Calculations on random substitution of titanium by aluminum in Al2Ti (space group Cmmm, no. 65) (6.2 per 100 lattice sites, or 19% of the Ti sites) with PBEsol yield a density ρ of 3.45 g/cm³ and a volume change relative to the perfect crystal with the same number of lattice sites (uncertainty at least 0.5 percentage points) of 1.0 %.
Calculations on an O atom (bonded to 1 In and 3 Zn at 1.90 to 2.23 Å) in amorphous InGaZnO_x (In/Ga/Zn molar ratio 1/2/1) (defect-free, quenched sample 1) with LAK on r2SCAN geometries (remark: such values missed their lab check; a learned potential made the glass) yield a ¹⁷O QCC (C_Q) of 1.12 MHz.
Calculations on a vacancy of S beside a vacancy of S in the same plane in free-standing monolayer WSSe (Janus 2H) with HSE06 (remark: such sites, shapes and spins missed their lab check) yield a total spin magnetisation (q = +1) of 1 Bohr magnetons, a total spin magnetisation (q = 0) of 0.0 Bohr magnetons and a total spin magnetisation (q = -1) of 1 Bohr magnetons.
Calculations on C15 KBi2 (r2SCAN structure) with PBEsol (remark: without dispersion, so weakly bound layers or chains may lie too far apart) yield a mean Fermi velocity v_F of 11.6 ×10⁵ m/s.
With PBEsol (partly with r2SCAN force constants) + T-matrix and Boltzmann transport, we obtain for a Li_i center in diamond cubic silicon (space group Fd-3m, no. 227) (charge +1, no free-carrier scattering) (remark: the same calculation in r2SCAN missed its lab check on dopants that give free carriers) a k_L (300 K, defect conc. 1e17 cm⁻³) of 131 W/m·K, a lattice thermal conductivity at 300 K for a defect concentration of 1 × 10¹⁸ cm⁻³ of 131 W/m·K, a lattice thermal conductivity at 300 K for a defect concentration of 1 × 10¹⁹ cm⁻³ of 129 W/m·K, a 300 K lattice thermal conductivity at a defect density of 1E20 cm-3 of 112 W/m·K and a lattice thermal conductivity at 300 K for a defect concentration of 1 × 10²¹ cm⁻³ of 73.7 W/m·K.
With r2SCAN+rVV10, we obtain for a C atom (in C9H21O3Ti; bonded to H, O and 2 C; one of 3 alike) of the adsorbed product of the step O-H* + Ti(OiPr)4 → O-Ti(OiPr)3* + iPrOH on hydroxylated monoclinic HfO2(-111), with 2.3 terminal OH and 2.3 bridging OH per nm² (coverage 0.76 per nm²) (remark: the product may have lower forms) a length of the C–H bond of 1.10 Å, a length of the C–O bond of 1.45 Å, a minimum C–C bond length of 1.51 Å, a length of the longest carbon–carbon bond of 1.52 Å and a z coordinate relative to the highest non-hydrogen atom of the slab without adsorbate of 1.4 Å.
With LAK on r2SCAN geometries, we obtain for an O atom (bonded to 4 Zn at 1.95 to 2.02 Å) in amorphous InGaZnO4 (cooled at 270 K/ps) (defect-free, quenched sample 3) (remark: such values missed their lab check; a learned potential made the glass) a ¹⁷O QCC (C_Q) of 2.00 MHz.
With B3LYP-D4/C-PCM, we obtain for the intermediate in the aqueous cleavage of the Si-O bond of Si(CH3)(OH)2-OSiH3 (a cluster model of a low-k organosilicate) by water (3 further explicit waters, in pure water, associative path; at this point: adduct) a distance between the central Si and the leaving O of 1.783 Å.
Calculations on an N atom (bonded to 2 C and Ti) of intact adsorbed Ti(NMe2)4 on bare Mo(110) surface (coverage 0.89 per nm²) with r2SCAN ΔSCF on r2SCAN+rVV10 geometries (remark: its lab check passed, but had no case like this; the hole is probably overscreened in this small cell; a charge-transfer final state, so the main line may lie higher) yield a N 1s core-level binding energy relative to E_F (calibrated against one experimental peak) of 398.02 eV.
Calculations on LaAl (space group Cmcm, no. 63) (r2SCAN structure, axes c < b < a) with r²SCAN yield a ballistic conductance per unit area across the (001) plane of 0.251 ×10¹⁵ S/m², a ballistic conductance per unit area across the (100) plane of 0.151 ×10¹⁵ S/m², a ballistic conductance per unit area across the (010) plane of 0.205 ×10¹⁵ S/m², a ballistic conductance per unit area across the (110) plane of 0.190 ×10¹⁵ S/m², a ballistic conductance per unit area across the (101) plane of 0.240 ×10¹⁵ S/m² and a ballistic conductance per unit area across the (011) plane of 0.242 ×10¹⁵ S/m².
With rev-vdW-DF2, we obtain for the reaction Al(C2H5)(Cp)* → Al(C2H5)* + (Cp)* on Al-terminated θ-CuAl2(001) (remark: this method puts whole depositions too far uphill; a bond is so stretched that an adsorbate may be little more than its pieces) a ΔE_r (each adsorbed species calculated separately) of -0.20 eV.
With transition-state theory on ωB97M-V//r2SCAN+rVV10, we obtain for the reaction O-[C4H12NSi]* + Ta(NMe2)5 → O-Ta(NMe2)4* + [C4H12NSi]NMe2 (Ta(NMe2)5 = pentakis(dimethylamido)tantalum) at a full inhibitor layer of bis(dimethylamino)dimethylsilane (bound by SiMe2(NMe2)2 + H* → SiC4H12N* + C2H7N; 2.1 per nm²), less one molecule per cell, on amorphous SiO2 with 4.1 OH per 100 Å² of surface (1.45 nm² cell, gas at 10 Pa) (remark: not checked against measurements; from a constrained structure, not a true saddle; one patch of a glass that a learned potential made; the reference layer relaxed to a lower form; the slab has a lower form; with estimated vibrations) a log10 of the site-normalised net rate (s⁻¹) at 150 °C, parallel reactions not considered of -10.2, a log10 of the site-normalised net rate (s⁻¹) at 250 °C, parallel reactions not considered of -8.6 and a log10 of the site-normalised net rate (s⁻¹) at 350 °C, parallel reactions not considered of -7.4.
With r2SCAN+rVV10 with spin–orbit coupling, we obtain for Se-site P in free-standing GaSe single layer (remark: such values missed their lab check) a (+1/0) CTL above the VBM of -0.01 eV, a (+1/0) CTL below the CBM of 2.58 eV, a (+1/0) charge transition level relative to the vacuum level of -6.07 eV, a (0/−1) CTL above the VBM of 0.95 eV, a (0/−1) CTL below the CBM of 1.62 eV and a (0/-1) charge transition level relative to the vacuum level of -5.11 eV.
Calculations on an Ag_i center in beta-silicon nitride (net spin 1 μB at charge 0 and 0 μB at charge -1) with r2SCAN + one-dimensional multiphonon theory with HSE06 coupling (remark: depends on where the coupling is taken; such values missed their lab check badly, and real capture can be far faster) yield an electron trapping cross-section at 300 K, direct multiphonon mechanism, trap charge 0 before capture of 1.2e-15 cm².
With CCSD(T)//ωB97X-D3(BJ), we obtain for the gas-phase dissociative electron attachment e⁻ + MeCp → C5H4 (SMILES [C]1C=CC=C1) + CH3⁻ (parent molecule: methylcyclopentadienyl radical) (remark: not checked against measurements) a thermochemical threshold at 0 K of 4.41 eV.
Calculations on an ordered monolayer of the phosphonic acid C12H27O3P (R-PO(OH)2 → RPO3H* + H*, R = dodecyl, H* on a surface anion) on TiO2 (anatase, (101) surface, no adsorbates) (3.45 molecules per nm², 2 per cell) with rev-vdW-DF2 (remark: not checked against measurements) yield a SAM formation energy per molecule vs the unfunctionalized surface and gas-phase precursor (negative if exothermic) of -3.04 eV and a ΔE_rxn per unit area (vs uncoated surface + gas, negative if exothermic) of -10.5 eV/nm².